Simulation summary

- Sr$_{2}$Pt$_{5}$Si$_{4}$ [Fmmm]: r²SCAN 450 nm reflectance 40 %, 550 nm reflectance 46 %, 633 nm reflectance 51 %, 650 nm reflectance 51 %
- CaAg2SnSe4 [Imma]: r²SCAN 450 nm reflectance 30 %, 550 nm reflectance 34 %, 633 nm reflectance 31 %, 650 nm reflectance 30 %